DFT results

Crystal & Space group & System & Theory & Result \\
\hline
(100) GaCdSbTe surface & No. 31 & against: TiO2 & band alignment (HSE06, as a correction to r2SCAN+rVV10) & HSE06 conduction band offset relative to rutile TiO$_2$ 1.04 eV; hole barrier Φ$_h$ from rutile TiO$_2$ at the HSE06 level -3.18 eV; HSE06 barrier height min(Φ$_e$, Φ$_h$) from TiO$_2$ (rutile) -3.18 eV \\
SnRb$_4$O$_4$ & No. 2 & - & HSE & calculated VBM–CBM gap 3.76 eV \\